Within HSE, Mn$_{14}$CuS$_{14}$At (space group I$\bar{4}$, no. 82) is found to have a D$_{calc}$ of 3.65 g/cm3 and a ΔE vs. competing phases of 34 meV/atom. VFe3B4 (space group Pmmn) was studied in r²SCAN, where its shear modulus G equals 194 GPa and its Young's modulus E equals 464 GPa. Zr$_{12}$Si$_{8}$SeS$_{3}$ (space group P2$_{1}$/m, no. 11) was studied in r²SCAN, where its formation energy from the elements equals -1.2 eV/atom. The (10-10) surface of Ba3Pt2ZrO9 (space group P63/mmc) (on: cation) was studied in r²SCAN (remark: with the NH3 split), where its adsorption energy of NH$_{3}$ at a cation site equals -1.33 eV. Y$_{8}$C$_{3}$ (yttrium carbide) (space group R$\bar{3}$m, no. 166) was studied in r2SCAN+D4, where its shear modulus G equals 23 GPa and its Young's modulus E equals 61 GPa. Within r2SCAN+rVV10, Ir$_{6}$Sr$_{2}$NaKSi$_{6}$ (space group P4mm, no. 99) is found to have a D$_{calc}$ of 8.52 g/cm3, a ΔE vs. competing phases of 26 meV/atom, an energy of cohesion of 5.79 eV/atom and a D(E$_{F}$) of 0.22 per eV per atom. Within r²SCAN, Sr$_{2}$AuO$_{3}$ (strontium gold oxide) (space group C2/m, no. 12) is found to have a magnetic moment per atom of 0.0 Bohr magnetons per atom. Within r²SCAN, NaSr3SbO6 (space group C2) is found to have an atomic volume of 17 A^3/atom. CaY$_{2}$HfSe$_{6}$ (calcium yttrium hafnium selenide) (space group Fdd2, no. 43) was studied in r2SCAN+rVV10, where its formation energy from the elements equals -2.0 eV/atom. Within r²SCAN, Nb$_{6}$Zr$_{3}$NaN$_{6}$S$_{6}$ (space group P$\bar{3}$1m, no. 162) is found to have a D$_{calc}$ of 5.47 g/cm3, a ΔE vs. competing phases of 52 meV/atom, an energy of cohesion of 6.20 eV/atom and a D(E$_{F}$) of 0.29 per eV per atom. Ca2In2O5 (space group Pnma) was studied in HSE, where its atomic volume equals 14 A^3/atom. Within RPBE, the intermetallic BaLa$_{3}$Ga$_{4}$(001) surface (space group Pmmn, no. 59) (remark: relaxed again to a volume 8% larger than its try's) is found to have an E$_{ads}$(H) from RPBE of -0.17 eV. A neutral N vacancy in SrLaWReN6 (space group R3) (N-rich) was studied in r²SCAN, where its ΔE$_{f}$ equals 0.3 eV. Within r2SCAN+rVV10, the AlNH$_{3}$PO$_{4}$(2$\bar{1}$$\bar{1}$1) surface (space group P3, no. 143) is found to have a surface energy per unit area of 1.1 J m⁻². InSe (indium monoselenide) (space group P$\bar{3}$m1, no. 164) was studied in vdW-DF3-opt2, where its D$_{calc}$ equals 5.48 g/cm3 and its ΔE vs. competing phases equals -14 meV/atom. Experimentally, InSe (phase not stated) has a density of 5.55 g/cm³. Within r²SCAN, Os$_{5}$B$_{6}$ (osmium boride) (space group P6$_{3}$/mmc, no. 194) is found to have a compression modulus of 366 GPa.